Computed values

Calculations on the boron-beryllium pair (B$_{\mathrm{Ga}}$–Be$_{\mathrm{i}}$) in GaN (charge +1, spin 1/2, about Cs symmetry, nucleus: Ga with 4 N at 1.94 to 2.04 Å, 3.29 Å from the atom with the most spin) with PBEsol on HSE06 geometries (remark: this charge is never the stable one) yield a C$_{Q}$(⁶⁹Ga) of -14.4 MHz and a net spin within the atom's Voronoi cell of 0.036 electrons.